At the transition-state theory on rev-vdW-DF2//r²SCAN+rVV10 level, the reaction O-Ta(NMe2)4* → O-TaH(NMe2)3* + MeN=CH2 (β-hydride elimination; following O-H* + Ta(NMe2)5 → O-Ta(NMe2)4* + HNMe2; the grafted Ta is bonded to one O of the surface) on (101) face of α-cristobalite (SiO2) bearing 4.9 single silanols (≡Si–OH) per square nanometre (1.63 nm² supercell) (remark: not checked against measurements; a lower path may exist; the products lie above the transition state; the saddle may be that of another motion) shows a log10 of the rate constant of crossing the barrier in s⁻¹ (100 °C) of -9.5, a log10 of the rate constant of crossing the barrier in s⁻¹ (200 °C) of -4.7, a log10 of the rate constant of crossing the barrier in s⁻¹ (300 °C) of -1.5 and a log10 of the rate constant of crossing the barrier in s⁻¹ (400 °C) of 0.7.
At the transition-state theory on HSE06-D3(BJ)//r²SCAN+rVV10 level, the etch step (*N)2(*NH)SiF + HF(g) + NH3(g) → (*N)2SiF2···*NH2 + NH3(g) (HF adding across the Si-N back bond (to *NH), with NH3 as the proton's relay) on β-Si3N4(0001) with 6.0 NH2 and 6.0 NH per nm² (1.50 nm² cell) (remark: r2SCAN+rVV10 missed its lab check on barriers) shows a log10 of the rate constant of crossing the barrier in s⁻¹ (from the adsorbed state, 25 °C) of -16.1, a log10 of the rate constant of crossing the barrier in s⁻¹ (from the adsorbed state, 250 °C) of -4.2 and a log10 of the rate constant of crossing the barrier in s⁻¹ (from the adsorbed state, 600 °C) of 2.1.